DFT results

[r2SCAN+rVV10] BaPb2As2 (barium lead arsenide) (#166): shear modulus = 23 GPa, Young's modulus = 57 GPa